La<sub>4</sub>SbTe<sub>3</sub> (#65) was studied in r2SCAN+rVV10, where its absorption of a small sphere in water (400 to 700 nm) equals 12 μm²/μm³ and its absorption of a small sphere in water (700 to 1350 nm) equals 22 μm²/μm³.
Within r2SCAN, Y<sub>3</sub>Au<sub>7</sub>Ga<sub>4</sub> (#12) is found to have an absorption of a small sphere in water (400 to 700 nm) of 19 μm²/μm³ and an absorption of a small sphere in water (700 to 1350 nm) of 5.0 μm²/μm³.
AgIn<sub>3</sub> (#221) was studied in r2SCAN, where its absorption of a small sphere in water (400 to 700 nm) equals 8.3 μm²/μm³ and its absorption of a small sphere in water (700 to 1350 nm) equals 2.3 μm²/μm³.
Within r2SCAN, Rh<sub>3</sub>In<sub>2</sub>Sn (#164) is found to have an absorption of a small sphere in water (400 to 700 nm) of 18 μm²/μm³ and an absorption of a small sphere in water (700 to 1350 nm) of 9.3 μm²/μm³.
TiTaCAs (#186) was studied in r2SCAN, where its absorption of a small sphere in water (400 to 700 nm) equals 13 μm²/μm³ and its absorption of a small sphere in water (700 to 1350 nm) equals 4.9 μm²/μm³.
Hf<sub>3</sub>Zr<sub>3</sub>In<sub>2</sub> (#47) was studied in r2SCAN, where its absorption of a small sphere in water (400 to 700 nm) equals 16 μm²/μm³ and its absorption of a small sphere in water (700 to 1350 nm) equals 4.2 μm²/μm³.
Within r2SCAN, Ba3Pd2O7 (I4/mmm) is found to have an absorption of a small sphere in water (400 to 700 nm) of 23 μm²/μm³ and an absorption of a small sphere in water (700 to 1350 nm) of 17 μm²/μm³.
LaPdScSe<sub>3</sub> (#11) was studied in r2SCAN, where its absorption of a small sphere in water (400 to 700 nm) equals 8.3 μm²/μm³ and its absorption of a small sphere in water (700 to 1350 nm) equals 1.4 μm²/μm³.
Within r2SCAN, SrNiCuAl<sub>5</sub> (#44) is found to have an absorption of a small sphere in water (400 to 700 nm) of 11 μm²/μm³ and an absorption of a small sphere in water (700 to 1350 nm) of 6.0 μm²/μm³.
Within r2SCAN, Hf2NiAu3 (P4mm) is found to have an absorption of a small sphere in water (400 to 700 nm) of 8.5 μm²/μm³ and an absorption of a small sphere in water (700 to 1350 nm) of 4.7 μm²/μm³.
Within r2SCAN, Mg2Rh4Si3 (Cmce) is found to have an absorption of a small sphere in water (400 to 700 nm) of 18 μm²/μm³ and an absorption of a small sphere in water (700 to 1350 nm) of 6.1 μm²/μm³.
Ti2Mn2Ir2GaGe (P-4m2) was studied in r2SCAN, where its absorption of a small sphere in water (400 to 700 nm) equals 9.4 μm²/μm³ and its absorption of a small sphere in water (700 to 1350 nm) equals 4.8 μm²/μm³.
Within r2SCAN, YNi<sub>4</sub>Cu<sub>8</sub> (#139) is found to have an absorption of a small sphere in water (400 to 700 nm) of 16 μm²/μm³ and an absorption of a small sphere in water (700 to 1350 nm) of 5.1 μm²/μm³.
Ca<sub>5</sub>PdGa<sub>2</sub> (#140) was studied in r2SCAN, where its absorption of a small sphere in water (400 to 700 nm) equals 33 μm²/μm³ and its absorption of a small sphere in water (700 to 1350 nm) equals 6.5 μm²/μm³.
Within r2SCAN, ScTi<sub>2</sub>SnN (#123) is found to have an absorption of a small sphere in water (400 to 700 nm) of 16 μm²/μm³ and an absorption of a small sphere in water (700 to 1350 nm) of 5.9 μm²/μm³.
Within r2SCAN+rVV10, Ta<sub>10</sub>TeSe<sub>3</sub> (#99) is found to have an absorption of a small sphere in water (400 to 700 nm) of 14 μm²/μm³ and an absorption of a small sphere in water (700 to 1350 nm) of 5.0 μm²/μm³.